Calculated properties

Calculations on the entrance-channel complex for gas-phase formation of Cu(SiHCl2) from CuCl and SiHCl by insertion (singlet) with PBE0-D3(BJ)//ωB97X-D3(BJ) (remark: not checked against measurements) yield a 298 K enthalpy referenced to the isolated reactants of -182.6 kJ/mol.

With PBE0-D3(BJ)//ωB97X-D3(BJ), we obtain for the reactant complex of the gas-phase ligand exchange Ir(EtCp)(cod) + AlCl3 → Ir(cod)Cl + Al(EtCp)Cl2 (singlet; cod: 1,5-cyclooctadiene) (remark: not checked against measurements) a 298 K enthalpy referenced to the isolated reactants of -76.8 kJ/mol.